{"formula": "Y3RhO6", "sg": "#148", "xc": "r²SCAN", "isochoric specific heat at 298 K [J/(g K)]": 0.423}
{"formula": "RbSm3F10", "sg": "#225", "xc": "r²SCAN", "isochoric specific heat at 298 K [J/(g K)]": 0.425}
{"formula": "ZnIn2CrO6", "sg": "#1", "xc": "r2SCAN+U", "isochoric specific heat at 298 K [J/(g K)]": 0.437}
{"formula": "BaPt(AsO4)2", "sg": "#147", "xc": "r²SCAN", "isochoric specific heat at 298 K [J/(g K)]": 0.358}